Calculated properties

Compound	Symmetry	System	Method	Result
Mg2CaS3	Immm, no. 71	-	DFT-PBEsol	K0 71 GPa
ZnCaP	C2/m, no. 12	-	hybrid DFT (HSE06)	volume per atom 21.4 Å^3/atom
ZnCo2Sc2	Immm, no. 71	(100) surface, 7.9 Å film	r2SCAN+rVV10	work function φ 4.01 eV
Cu6Pd6La	C2/m, no. 12	neutral Cu vacancy (V_Cu) (site 2 of 2), 26-atom cell	HSE12s	D(E) averaged from about 0.4 eV below to about 0.4 eV above EF 0.219 states/eV per atom